Computed values

Task: estimate the DFT-r2SCAN result for Bi$_{2}$(SO$_{4}$)$_{3}$ in #15.
Answer: shear modulus of elasticity 28.4 GPa, elastic modulus (E) 69.0 GPa, Poisson ratio 0.21, ρ 4.83 g/cm³, bulk modulus −V(∂P/∂V) 37.6 GPa and A$_{U}$ 0.80
When Bi2(SO4)3 (phase not stated) is measured, the density is 5.08 g/cm³.

Q: What does r²SCAN+rVV10 give for Rb$_{6}$AuI$_{3}$Cl$_{2}$ in #12?
A: The distance between the nearest rubidium and chlorine atoms is 3.32 Å, the distance between the nearest rubidium and gold atoms is 3.42 Å and the distance between the nearest rubidium and iodine atoms is 3.56 Å.

Task: estimate the DFT-r2SCAN result for PuGa$_{4}$ in #74.
Answer: Pu-6d N(E$_{F}$) per eV per Pu atom 0.26, Pu-5f N(E$_{F}$) per eV per Pu atom 1.33, Ga-4s N(E$_{F}$) per eV per Ga atom 0.036 and Ga-4p N(E$_{F}$) per eV per Ga atom 0.15

Q: What does r²SCAN+rVV10 give for ordered Cs$_{2}$Te$_{0.5}$S$_{0.5}$ in #123?
A: The hole effective mass in the ab plane is 2.5 mₑ and the hole effective mass along the c axis is 3.9 mₑ.

Q: What does DFT-r2SCAN give for Mn7AuN2 in No. 123?
A: The V$_{zz}$(N) is 0.07 ×10²¹ V/m², the EFG asymmetry parameter η at the N site is 0.00, the magnitude of C$_{Q}$(N) is 0.034 MHz and the highest-frequency N NQR line is 0.025 MHz.

Task: estimate the DFT-r2SCAN result for ScPtIn5 in P4/mmm (remark: metallic, and in good metals electrons carry most of the heat).
Answer: bulk/shear modulus ratio 3.37, longitudinal speed of sound 3.57 km s⁻¹, transverse speed of sound 1.65 km s⁻¹, Debye sound velocity v$_{D}$ 1.86 km s⁻¹, characteristic Debye temperature Θ 196 K and lower limit of lattice thermal conductivity 0.48 W m⁻¹ K⁻¹

Task: estimate the r²SCAN+rVV10 result for In$_{4}$Bi$_{5}$ in #12.
Answer: shear modulus of elasticity 13.1 GPa, elastic modulus (E) 36.0 GPa, Poisson ratio 0.37, ρ 9.01 g/cm³, bulk modulus −V(∂P/∂V) 46.9 GPa and A$_{U}$ 12

Q: What does r²SCAN+rVV10 give for K$_{2}$PuCl$_{5}$ in #62?
A: The m$_{e}$* is 7.80 mₑ.